crystal & system & theory & remark & potential energy (relative to the slab at rest and the projectile far away) [eV] \\
\hline
pristine Mo(110) & one impact of a neutral 25 eV Kr atom, at normal incidence, lateral offsets 0.87 Å from Mo at the top and 0.84 Å from Mo 2.1 Å down from the top, surface at 0 K, at F_max on the projectile & RPBE on r²SCAN geometries & not checked against measurements; one trajectory, not a mean & 13.04 \\
monoclinic-phase HfO2(-111) without adsorbates & one impact of a neutral 50 eV Ar atom, 75° from the surface normal, b = 1.67 Å from Hf (0.9 Å below top) and b = 1.94 Å from O (0.4 Å below top), T_slab = 0 K, at the peak-force instant of the projectile & r²SCAN+rVV10 on r²SCAN geometries & not checked against measurements; one trajectory, not a mean & 5.65 \\
bare α-quartz SiO2(0001), closed by siloxane bridges & one impact of a neutral 25 eV Ne atom, incident along the normal, aimed at a point 0.1 Å from the highest Si atom, on a line that passes 1.57 Å from O at the top and 1.51 Å from O 0.1 Å below the top, slab at 0 K, at the moment of the greatest force on the projectile & PBEsol on r²SCAN geometries & not checked against measurements; one trajectory, not a mean & 18.12 \\
rearranged form of amorphous Al2O3 with F & one impact of a neutral 5 eV H atom, incident along the normal, aimed at a point 0.1 Å from the highest Al atom, on a line that passes 0.84 Å from F 1.3 Å above the top and 0.10 Å from Al at the top, slab at 0 K, at the moment of the greatest force on the projectile & HSE06 on r²SCAN geometries & not checked against measurements; one trajectory, not a mean; a learned potential made the glass & 2.52 \\
rearranged a-Si3N4 + F + NH system & one impact of a neutral 25 eV H atom, normal incidence at 0 K, aimed 0.1 Å off the highest Si, the path missing an F 0.6 Å above the top by 0.69 Å and an Si 0.8 Å below the top by 0.10 Å, when the force on the projectile is largest & r²SCAN+rVV10 on r²SCAN geometries & not checked against measurements; one trajectory, not a mean; a learned potential made the glass & 19.49 \\
(2×1)-reconstructed silicon (100) surface with one fluorine atom bonded to each dimer atom & one impact of a neutral 75 eV Ar atom, incidence 0° from the normal, target 0.1 Å from the outermost atom, F, straight path 0.11 Å from F elevated 1.5 Å above the top and 0.60 Å from Si at the top, T_slab = 0 K, at the projectile's maximum-force instant & RPBE on r²SCAN geometries & not checked against measurements; one trajectory, not a mean & 31.63 \\
clean MgO(100) & one impact of a neutral 25 eV Ar atom, incident along the normal, aimed at a point 0.1 Å from the highest Mg atom, on a line that passes 0.10 Å from Mg at the top and 0.09 Å from O 2.1 Å below the top, slab at 0 K, at the moment of the greatest force on the projectile & r²SCAN+rVV10 on r²SCAN geometries & not checked against measurements; one trajectory, not a mean & 11.10 \\
freestanding graphene & one impact of a neutral 25 eV Ar atom, incident along the normal, aimed at a point 0.1 Å from the highest C atom, on a line that passes 0.10 Å from C at the top and 1.36 Å from C at the top, slab at 0 K, at the moment of the greatest force on the projectile & r2SCAN & not checked against measurements; one trajectory, not a mean & 12.49 \\
Si0.5Ge0.5(100)-2×1 passivated with one chlorine atom per dimer atom & one impact of a neutral 25 eV Kr atom, θi = 0°, b = 0.53 Å from Cl at +2.0 Å and 1.22 Å from Ge at 0 Å relative to the top, T_slab = 0 K, at max force on the projectile & PBEsol on r²SCAN geometries & not checked against measurements; one trajectory, not a mean & 8.59 \\
TiN(111), with a full layer of NH in the places of the next N & one impact of a neutral 25 eV Ar atom, incident along the normal, on a line that passes 1.44 Å from H 1.0 Å above the top and 1.54 Å from H 1.0 Å above the top, slab at 0 K, at the moment of the greatest force on the projectile & r2SCAN & not checked against measurements; one trajectory, not a mean & 16.96 \\
bare Cu(111) plus 9.1 Cl/nm² & one impact of a neutral 15 eV Ar atom, perpendicular incidence, aimed 0.1 Å off the highest Cu atom, path 1.83 Å from Cl (1.6 Å above the top) and 1.97 Å from Cl (1.6 Å above the top), substrate at 0 K, at maximum force on the projectile & RPBE on r²SCAN geometries & not checked against measurements; one trajectory, not a mean & 7.69 \\